First-principles data

Formula  Symmetry  Case  Method  Remark  Result
hydroxylated (101) face of α-cristobalite SiO2 with 4.9 OH nm⁻² present as single silanols  -  band of the skeletal bend at CH bonded to two C and Hf (mixed with the skeletal bend at C bonded to three C and Hf; Hf-C stretch of C bonded to three C and Hf; the 3rd highest in wavenumber of 3 such; 2 modes per cell) at the reacting site after the step O-H* + Hf(MeCp)2Me(OMe) → O-Hf(MeCp)2Me* + MeOH, 1.6 nm² cell  PBEsol  such values missed their lab check in r2SCAN+rVV10; the product may have lower forms  intensity-weighted harmonic frequency ΣI_iω_i/ΣI_i 353 cm-1
bare Ru(0001)  -  gain peak (mostly the umbrella of CH3 bonded to Ru and Si) in the infrared difference spectrum (after less before, reacting groups only, field normal to the surface, 20 cm-1 line width) of the step SiHMe3 → SiMe3* + H*, 1.0 nm² cell  r²SCAN+rVV10  such values missed their lab check in r2SCAN+rVV10; the product may have lower forms  harmonic frequency ω 1305 cm-1
4H-silicon carbide  -  carbon–oxygen complex (C_Si–O_C), 4H polytype, charge +1, Cs symmetry, local vibrational mode: the 2nd highest of 3, mostly of atoms other than the defect's C and O, in a phonon gap  RPBE at r²SCAN's lattice  its lab check passed, but had no case like this  harmonic frequency ω 698 cm-1
zinc-blende GaAs  F-43m  B on Ga's site next to a vacancy of As, charge +1, Cs symmetry, local vibrational mode: the 3rd highest of 3  PBEsol at r²SCAN's lattice  -  vibrational wavenumber in the harmonic approximation using a cell with 64 sites and a single k point 342 cm-1
clean Ir(111)  -  band of the Ir-C stretch of CH3 bonded to Ir (one mode per cell) at the reacting site before the step Me* + H* → CH4 (earlier: CH4 dissociates at a bond to H), 1.0 nm² cell  PBEsol  such values missed their lab check in r2SCAN+rVV10  harmonic frequency ω 509 cm-1
H/Si(001)-(2×1) (fully covered apart from the reacting sites)  -  band of the rock of CH3 bonded to Si (2 modes per cell) at the reacting site after the step SiH3CH3(g) → SiH3* + CH3* (at the two atoms of one dimer (bare Si and bare Si)), 2.4 nm² cell  rev-vdW-DF2  the product may have lower forms  intensity-weighted harmonic frequency ΣI_iω_i/ΣI_i 763 cm-1
amorphous InGaZnO4 slab bearing 6.9 OH per square nanometer of surface  -  band of the O-H stretch of OH bonded to Ga and In (one mode per cell) at the reacting site after the step O-H* + O-SiH2(NEt2)* → (O)2SiH2* + HNEt2 (earlier: SiH2(NEt2)2 binds at O-H and loses NEt2 as HNEt2), 1.2 nm² cell  PBEsol  such values missed their lab check in r2SCAN+rVV10; one small patch, and a learned potential made the glass; the product may have lower forms  harmonic frequency ω 3666 cm-1
hydroxyl-covered α-Al2O3(1-102) with terminal OH at 4.1/nm² and bridge-bonded OH at 4.1/nm²  -  loss peak (mostly the O-H stretch of OH bonded to Al) in the infrared difference spectrum (after less before, reacting groups only, field normal to the surface, 20 cm-1 line width) of the step O-H* + SiMe3(NMe2) → O-SiMe3* + HNMe2, 1.2 nm² cell  r²SCAN+rVV10  such values missed their lab check in r2SCAN+rVV10; the product may have lower forms  harmonic frequency ω 3855 cm-1
NH2/NH-terminated β-Si3N4(0001) (6.0 NH2 nm⁻², 6.0 NH nm⁻²)  -  band of the antisymmetric C-H stretch of CH3 bonded to N (the lower in wavenumber of 2 such; 2 modes per cell) at the reacting site before the step N-Hf(NH2)(NEtMe)2* + NH3 → N-Hf(NH2)2(NEtMe)* + HNEtMe (earlier: Hf(NEtMe)4 binds at N-H and loses NEtMe as HNEtMe, then NH3 replaces the grafted group's NEtMe with NH2, releasing HNEtMe), 1.5 nm² cell  PBEsol  such values missed their lab check in r2SCAN+rVV10  intensity-weighted harmonic frequency ΣI_iω_i/ΣI_i 2873 cm-1
wurtzite GaN  P63mc  Li on Ga's site, charge -2, C3v symmetry, local vibrational mode: the 3rd highest of 7, 2-fold degenerate, in a phonon gap  r2SCAN  its lab check passed, but had no case like this  harmonic frequency ω 516 cm-1; wavenumber ν̃ in the harmonic approximation from the smaller displacement set of the XC functional comparison 518 cm-1
clean Rh(111)  -  band of the C-H stretch of CH3 bonded to two Rh (the higher in wavenumber of 2 such; one mode per cell) at the reacting site after the step AlMe3 → AlMe2* + Me*, 1.0 nm² cell  PBEsol  such values missed their lab check in r2SCAN+rVV10; the product may have lower forms  harmonic frequency ω 2903 cm-1
clean Mo(110)  -  band of the symmetric stretch of H bonded to Mo and Si (mixed with the antisymmetric stretch of H bonded to Mo and Si; 2 modes per cell) at the reacting site before the step SiH3* → SiH2* + H* (earlier: SiH4 dissociates at its bond to H), 1.1 nm² cell  PBEsol  such values missed their lab check in r2SCAN+rVV10  intensity-weighted harmonic frequency ΣI_iω_i/ΣI_i 1533 cm-1